Mn2Ni5Co in P3m1
functional: DFT (PBEsol)
ΔE_f: 0.02 eV/atom

Ga4Al4P5As3 in No. 156
functional: r2SCAN+rVV10
calculated smallest direct gap: 1.396 eV

LaAgW2O8 in No. 82, uniaxially strained by +1.5% along [110]
functional: DFT (PBEsol)
calculated smallest direct gap: 2.721 eV

Mg2RuCu in No. 123
functional: DFT-LDA
volume: 14.2 Å^3/atom

Ti2PSb in P63/mmc, -2% uniaxial strain along [11-20]
functional: MVS
density of states within about 0.2 eV of the Fermi energy: 0.334 states/eV per atom

PtSi2O4 in No. 14
functional: rev-vdW-DF2
volume: 10.7 Å^3/atom

Na4Au2I5Cl in No. 12
functional: DFT (PBEsol)
conduction-band effective mass: 0.24 mₑ

MnFe5CoGe in No. 10, +2% isotropic strain within the (100) plane
functional: HISS
density of states within about 0.4 eV of the Fermi energy: 0.265 states/eV per atom
spin polarization ratio near the Fermi energy: -32.06 %
maximum local spin moment: 3.913 μB

Al6BP7 in No. 160
functional: r2SCAN meta-GGA
hole eff. mass (directional harmonic avg.): 0.387 mₑ

V5Ge3 in No. 193, uniaxially strained by -2% along [1-100]
functional: r2SCAN meta-GGA
remark: doubtful
calculated band-gap energy: 0.00 eV
experiment: unstrained V5Ge3 (I4/mcm): band gap 0 eV (metallic, no gap)

In3AlP2Sb2 in No. 38, uniaxially strained by -1% along [100]
functional: r2SCAN meta-GGA
volume: 28.6 Å^3/atom

SnSeTe, two-dimensional crystal
functional: DFT-LDA
density of states within about 0.2 eV of the Fermi energy: 0.334 states/eV per atom